We ran r2SCAN meta-GGA on an O atom (bonded to 2 In and 2 Zn; 3.50 Å from the defect) at interstitial H (charge -1; as a hydroxyl; nearest metals Zn at 2.3 Å, Zn at 2.4 Å, In at 2.8 Å, Zn at 3.0 Å and In at 3.0 Å) in a-In-Zn-O (cation ratio In:Zn = 1:2) (remark: not checked against measurements; a learned potential made the glass; it may ionize in a larger cell; metals trap two of the electrons, and in HSE06 such forms are almost never as stable as charge +1; without the cell's charged background, about 0.2 eV higher per unit of positive charge; with the core hole its sign may differ) and found that its O 1s XPS binding energy shift (initial-state approximation) referenced to the mean of all O sites in the defect-free film is 0.29 eV and its initial-state O 1s core-level binding energy shift relative to the same atom in the defect-free structure is -0.03 eV.
We ran rev-vdW-DF2 on the reaction C2H6* → 2 CH3* on Al/Cu-terminated θ-CuAl2(101) (remark: not checked against measurements) and found that its reaction energy with each species adsorbed separately is 0.03 eV.
When Li incorporated on the Al sublattice adjacent to Si incorporated on the Al sublattice in wurtzite aluminum nitride (charge 0, spin 1/2, about C1 symmetry, nucleus: N with 4 Al at 1.89 to 1.90 Å, 2.88 Å from the atom with the most spin) is calculated with DD-PBE0 on HSE06 geometries, the isotropic hyperfine parameter A<sub>iso</sub> of ¹⁴N is 3.64 MHz, the ¹⁴N dipolar HFCC A<sub>dip</sub> (A∥ = A<sub>iso</sub> + 2A_dip) is 2.48 MHz, the C<sub>Q</sub>(¹⁴N) is 0.28 MHz and the local spin population from Voronoi analysis is 0.043 electrons.
When the band of the antisymmetric deformation of GeH3 bonded to Ge (4 modes per cell) at the reacting site after the step Ge2H6(g) → GeH3* + GeH3* (at neighbouring atoms of two dimers in one row (bare Ge and bare Ge)) on Si(001)-(2×1) surface terminated with hydrogen except at the reaction site (slab model with a cell area of 2.4 nm²) is calculated with r2SCAN+rVV10 (remark: not checked against measurements; the product may have lower forms), the per-cell infrared absorption intensity for light polarized normal to the surface is 4.5 km/mol.
When the first transition state for hydrolysis of the Ge-O bond of the SiGe cluster model GeH(SiH<sub>3</sub>)<sub>2</sub>-OH in aqueous solution (3 further explicit waters, in pure water, associative path; at this point: Ge-O forms and 2 H transfers) is calculated with B3LYP-D4/C-PCM, the Ge–O distance to the leaving group is 2.091 Å, the imaginary frequency (absolute value) is 230 cm^-1, the interatomic distance r(Ge-O) for the developing bond is 2.300 Å and the entering group–reaction centre–leaving group angle is 167 °.
We ran DD-PBE0 on HSE06 geometries on Ca incorporated on the Hf sublattice adjacent to W incorporated on the Hf sublattice in monoclinic hafnia [P2<sub>1</sub>/c] (charge -1, spin 1/2, about C1 symmetry, nucleus: O with 1 W at 1.90 Å, 1 Hf at 2.07 Å and 1 Ca at 2.38 Å, 1.9 Å from the atom with the most spin) and found that its isotropic ¹⁷O hyperfine constant A<sub>iso</sub> is 0.70 MHz, its anisotropic part b of the ¹⁷O hyperfine interaction (A∥ = a<sub>iso</sub> + 2b) is -9.51 MHz and its local spin population from Voronoi analysis is 0.057 electrons.
When Si on C's site in 3C-SiC [F-43m] (3C polytype, charge +1, spin 1/2, about Cs symmetry, nucleus: Si with 3 C at 1.86 to 1.88 Å and 1 Si at 2.16 Å, 2.16 Å from the atom with the most spin, mean of 2 alike) is calculated with r2SCAN on HSE06 geometries (remark: the isotropic part lacks core polarization), the Fermi-contact hyperfine coupling a for silicon-29 is 6.42 MHz and the ²⁹Si anisotropic hyperfine parameter b (with A∥ = a + 2b) is -2.60 MHz.
We ran r2SCAN+rVV10 on anatase TiO2 with 1 Sc for Ti and 1 P for Ti in 16 formula units (lowest arrangement found, stress-free, space group P1) (remark: not checked against measurements) and found that its effective CN of Sc atoms is 4.8, its maximum scandium offset with respect to its site in the ideal structure is 0.20 Å, its mean bond distance around P is 1.555 Å, its length of the shortest bond to any phosphorus atom is 1.536 Å, its effective CN of P atoms is 4 and its maximum phosphorus offset with respect to its site in the ideal structure is 0.47 Å.
We ran r2SCAN molecular dynamics on one impact of a neutral 25 eV Ar atom on reconstructed OH-terminated a-SiO<sub>2</sub> surface (θ = 0° from the surface normal, impact parameter b = 1.06 Å (O, depth 2.2 Å) and 1.50 Å (Si, depth 2.4 Å), T<sub>slab</sub> = 0 K, depth = 0 at the topmost host atom, negative above) (remark: the total energy wasn't well conserved; one trajectory, not a mean; a learned potential made the glass) and found that its ΔE<sub>pot</sub> at 36 fs is 8.98 eV, its ΔE<sub>pot</sub> at 46.5 fs is 13.51 eV, its ΔE<sub>pot</sub> at 87 fs is 12.61 eV, its ΔE<sub>pot</sub> at 147 fs is 12.38 eV, its ΔE<sub>pot</sub> at 180 fs is 10.21 eV and its ΔE<sub>pot</sub> at 229.5 fs is 9.18 eV.
We ran rev-vdW-DF2 on atomic O adsorbed on Ru(10-15) precovered with 1.2 dmbd per nm² (1.69 nm² cell, dmbd: 2,3-dimethylbutadiene) and found that its smallest bond length between O of the adsorbate and Ru of the surface is 1.89 Å.
When a polar o-phase (Pca21) ZrO<sub>2</sub> (101) film with 8 layers of metal ions and vacuum on both sides (c as the polar axis, uptake of 3 NH<sub>3</sub> per surface in a 37 Å² cell) is calculated with r2SCAN+rVV10 (remark: not checked against measurements; includes the effect of the field from its faces' net charge; the bare film is only metastable; it may have no barrier to the lower form; only metastable), the average adsorption energy E<sub>ads</sub> per NH<sub>3</sub> molecule, referenced to the clean slab (negative if favourable) is -1.165 eV.
When SiH<sub>2</sub>I<sub>2</sub>/C54-TiSi<sub>2</sub>(111) (Si termination, Cl precoverage 10.3 nm⁻²) (periodic surface cell of 1.36 square nanometres) is calculated with r2SCAN+rVV10//rev-vdW-DF2 (remark: the same calculation in rev-vdW-DF2 missed its lab check on clean surfaces; the surface itself rearranges; the layer rearranges into a lower form than its reference; the layer has a lower arrangement that the search missed; may include a further rebuilding of the surface), the energy of adsorption (negative = exothermic) is -0.52 eV.
When an ordered monolayer of the amine C10H6F17N (R-NH2 → RNH2*, R = 1H,1H,2H,2H-perfluorodecyl) on Al<sub>2</sub>O<sub>3</sub>(1-102) (α phase, clean surface) (2.74 × 10¹⁴ molecules/cm², 2 per cell) is calculated with rev-vdW-DF2 (remark: this kind of calculation missed its lab check; such changes were mostly too negative), the surface-dipole contribution to the work function change on coating (vacuum-level step, no band bending) is -1.41 eV.
We ran HSE06 hybrid DFT on interstitial H in the Si<sub>2</sub>N<sub>2</sub>O/Si(001) interface region (within amorphous Si<sub>2</sub>N<sub>2</sub>O, 0.1 Å off interface 2, attached to 1 N in charge state q = +1, to 1 Si in charge state q = -1) (remark: one site in one model; a metastable level; its depth differs with its charge; this method missed its lab check; includes rebonding) and found that its 1D configuration coordinate offset ΔQ, charge states 0/-1 is 7.6 amu^½ Å.
When a Hf atom (in Cl3Hf; bonded to 3 Cl, and to 3 O of the surface) of reacted HfCl4 (split into Cl3Hf (on Ga and O) and Cl (on Ga)) on β-Ga<sub>2</sub>O<sub>3</sub> (010) surface without adsorbates (at a coverage of 0.73/nm²) is calculated with PBEsol ΔSCF on r2SCAN+rVV10 geometries (remark: its lab check passed, but had no case like this; the surface is metastable, as it has a lower form; its calibration, in a metal, may not carry over; other products may be lower; less sure for a transition metal in a compound), the Hf 4f7/2 BE (vs. E<sub>vac</sub> of the adsorbate-free surface, one-point calibration to experiment) is 21.88 eV.
We ran RPBE//rev-vdW-DF2 on an adsorbed CH3C5H4 layer on rhodium (100) (periodic surface cell of 1.16 square nanometres) (remark: not checked against measurements; a forced packing, past saturation) and found that its E<sub>f</sub> per adsorbate at 4.3 nm⁻² (average, referenced to CH<sub>4</sub>(g) and H<sub>2</sub>(g)) is 7.70 eV.
When B incorporated on the Ga sublattice adjacent to Mn incorporated on the Ga sublattice in wurtzite gallium(III) nitride [P6<sub>3</sub>mc] (charge +1, C1 symmetry, local vibrational mode: the highest of 10) is calculated with r2SCAN meta-GGA (remark: may lie within the host's longitudinal optical band), the proportion of the vibrational mode's kinetic energy localised on the boron of the defect is 0.41, the KE(N)/KE(mode) for N at 1.67 Å from defect B (higher ratio of 2 such atoms) is 0.15, the KE(N)/KE(mode) for N at 1.65 Å from defect B (higher ratio of 2 such atoms) is 0.08, the fraction of the mode's kinetic energy on an N atom 1.67 Å from the defect's B (smaller fraction of 2 such atoms) is 0.07, the fraction of the mode's kinetic energy on an N atom 1.65 Å from the defect's B (smaller fraction of 2 such atoms) is 0.04 and the tilt of the defect B atom's oscillation direction away from the c-axis is 86 °.
When Al on Ti's site next to a vacancy of O in tetragonal SrTiO3 [I4/mcm] (charge +2, spin 1/2, on the O site with 4 Sr and 2 Ti at a mean 2.49 Å, about C1 symmetry, nucleus: O with 1 Al at 1.85 Å, 1 Ti at 1.93 Å and 3 Sr at 2.74 to 2.85 Å, 2.64 Å from the atom with the most spin, mean of 2 alike) is calculated with r2SCAN on HSE06 geometries (remark: some of the distortion may be the host's own), the eQV_zz/h at the ¹⁷O nucleus is -1.39 MHz and the local spin population from Voronoi analysis is 0.021 electrons.
When an O atom (bonded to 1 In and 3 Zn; 2.88 Å from the defect) at an O vacancy (charge +2; the missing O was bonded to 1 In and 3 Zn; nearest metals Zn at 2.3 Å, In at 2.3 Å, Zn at 2.6 Å, Zn at 2.7 Å and Zn at 2.7 Å) in a-In-Zn-O (cation ratio In:Zn = 1:3) is calculated with r2SCAN meta-GGA (remark: such values missed their lab check; a learned potential made the glass), the ¹⁷O quadrupolar coupling constant C_Q is 1.80 MHz and the quadrupolar asymmetry is 0.83.
We ran RPBE on an isolated Cu adatom on Al(111) whose top layer contains Bi at a fraction of 1/4 (remark: not checked against measurements; the search for paths was incomplete; a lower route may have been missed; a lower site may have been missed; the adatom is metastable, as it's lower once it enters or rearranges the surface; the adatom is partly embedded, or the surface buckles under it; the added element's arrangement is assumed) and found that its activation energy for adatom hopping along the easiest direction is 0.327 eV and its energy barrier for the exchange mechanism with a surface atom is 0.034 eV.
We ran HSE06 hybrid DFT on Mg on In's site next to interstitial F in bixbyite In2O3 [Ia-3] (charge -1, spin 1/2, on the In site with 6 O at a mean 2.18 Å, about C1 symmetry, nucleus: O with 1 Mg at 2.01 Å and 2 In at 2.18 to 2.26 Å, with the most spin) (remark: a lower, rearranged state exists) and found that its atomic p spin population ρ<sub>p</sub> (PAW sphere) is 0.707 electrons.
We ran r2SCAN meta-GGA on an In atom (bonded to 5 O; 2.57 Å from the defect) at interstitial H (charge +1; as a hydroxyl; nearest metals In at 2.5 Å, In at 2.6 Å, In at 2.6 Å, In at 2.8 Å and In at 3.1 Å) in amorphous mixed oxide of indium, gallium and zinc in the atomic proportions 10:1:1 (remark: such values missed their lab check, which had only other elements; a learned potential made the glass; includes a lasting rearrangement of the glass) and found that its C_Q(¹¹⁵In) is 346 MHz and its quadrupolar asymmetry is 0.52.
We ran harmonic transition-state theory on r2SCAN+rVV10//rev-vdW-DF2 on Ir(cyclo-CCHCHCHCH)* → Ir* + cyclo-CCHCHCHCH* on Ir(100) (remark: the same calculation in rev-vdW-DF2 missed its lab check on barriers; an adsorbate's ring lies on the surface, and has nearly left its metal) and found that its log₁₀ of the forward rate constant k<sub>f</sub> (s⁻¹) at 200 °C is 6.4, its log₁₀ of the forward rate constant k<sub>f</sub> (s⁻¹) at 300 °C is 7.6 and its log₁₀ of the forward rate constant k<sub>f</sub> (s⁻¹) at 400 °C is 8.4.
We ran G0W0@ωB97X-D3(BJ)//ωB97X-D3(BJ) on gaseous Ru(EtCp)Me(CO) (name: carbonyl(ethylcyclopentadienyl)(methyl)ruthenium) (remark: not checked against measurements) and found that its binding energy of occupied level 13, counted from the highest, with levels of like energy grouped is 14.9 eV, its binding energy of occupied level 14, counted from the highest, with levels of like energy grouped is 15.0 eV, its binding energy of occupied level 15, counted from the highest, with levels of like energy grouped is 15.5 eV, its binding energy of occupied level 16, counted from the highest, with levels of like energy grouped is 17.1 eV, its binding energy of occupied level 17, counted from the highest, with levels of like energy grouped is 18.1 eV and its binding energy of occupied level 18, counted from the highest, with levels of like energy grouped is 18.4 eV.
When Hf(NH<sub>3</sub>)I(ads) → HfI(ads) + NH<sub>3</sub>(ads) on mixed-terminated (Hf/N) HfN(100) is calculated with rev-vdW-DF2 (remark: this method missed its lab check; the saddle is mainly another motion than the bond's breaking), the transition-state energy relative to the adsorbed reactant is 0.65 eV.
When the dissociation of adsorbed SiH<sub>3</sub>Cl into adsorbed SiH<sub>2</sub>Cl and H on the F-covered, Si-terminated TaSi<sub>2</sub>(10-12) surface (15.7 F nm⁻²) (periodic surface cell of 1.53 square nanometres) is calculated with harmonic transition-state theory on optB88-vdW//rev-vdW-DF2 (remark: the same calculation in rev-vdW-DF2 missed its lab check on clean surfaces' barriers; the layer has a lower arrangement that the search missed; the surface itself rearranges; counts from the reactant's rearranged layer; the top may be too high, as its layer is in a higher form than the reactant's; the search may have missed a lower arrangement of the layer; may include a further rebuilding of the surface; the saddle is mainly another motion than the bond's breaking), the base-10 logarithm of the reaction probability per incident gas molecule at 300 °C, if not blocked by the layer is -12.8.
When one NH3 molecule in amorphous GeSe2 (at one cell's lowest site, centred 2.51 Å from the nearest atom of the undisturbed glass, closest contact N to Se 2.71 Å) is calculated with rev-vdW-DF2 on r2SCAN+rVV10 geometries (remark: not checked against measurements; a learned potential made the glass; counted from a lower form of the glass), the solution energy E<sub>sol</sub> (gas-phase reference, negative = bound) is -0.64 eV.
When vanadium incorporated on the Ir sublattice in Al1 Ir1 [Pm-3m] is calculated with optB86b-vdW on r2SCAN geometries (remark: not checked against measurements), the heat of solution of vanadium (references: bulk V and bulk Ir) is 1.31 eV.
We ran r2SCAN with half a core hole on an O atom (neighbours Zn at 1.97 Å (which has 4 O), Zn at 1.97 Å (4 O), Ga at 2.00 Å (5 O), Zn at 2.08 Å (4 O); 2.56 Å from the defect) at an O vacancy (charge +2; the missing O was bonded to 4 Zn; nearest metals Zn at 1.9 Å, Zn at 2.2 Å, Zn at 2.4 Å, Zn at 2.7 Å and Zn at 2.9 Å) in amorphous mixed oxide of indium, gallium and zinc in the atomic proportions 1:1:2 (1 eV smearing, energy calibration from the experimental ZnO peak position) (remark: not checked against measurements; a learned potential made the glass) and found that its O K-edge XANES peak height (absolute cross section, peak 1 of 2) is 0.98 Mb and its peak absorption cross section at the oxygen K edge (2nd peak out of 2) is 0.97 Mb.
When the reaction Mo(C6H6)* → Mo(cyclo[CCHCHCHCHCH])* + H* on Si-terminated Mo3Si(110) precovered with 17.7 Si per nm² (periodic surface cell of 1.35 square nanometres) is calculated with harmonic transition-state theory on r2SCAN+rVV10//rev-vdW-DF2 (remark: the same calculation in rev-vdW-DF2 missed its lab check on clean surfaces' barriers; the barrier may be far too high, as the path may not begin at the reactant's lowest pose; the surface itself rearranges; the search may have missed a lower arrangement of the layer; the barrier may be too low, as DFT didn't follow the whole path), the log₁₀ of the forward rate constant k<sub>f</sub> (s⁻¹) at 200 °C is -6.0, the log₁₀ of the forward rate constant k<sub>f</sub> (s⁻¹) at 300 °C is -2.5 and the log₁₀ of the forward rate constant k<sub>f</sub> (s⁻¹) at 400 °C is 0.0.
We ran r2SCAN+rVV10 on Pca2₁ HfO<sub>2</sub> with 6.25% Ti on the cation sites (in-plane cell vectors of the polar phase's (111) plane scaled by -2% biaxial strain, own orientation of lowest energy, one special quasi-random Hf<sub>30</sub>Ti<sub>2</sub>O<sub>64</sub> cell) and found that its cell volume per cation is 32.03 Å^3 and its mean in-plane stress (tensile positive) is -8.9 GPa.
When the gas-phase protolysis WH2Cp2 + (CH3)2NNH2 → WH(CH3N(CH3)NH)Cp2 + H2 is calculated with PBE0-D3(BJ)//ωB97X-D3(BJ) (remark: the same calculation in ωB97M-V missed its lab check on transition metals' reaction enthalpies), the 298 K reaction enthalpy is 46.7 kJ/mol.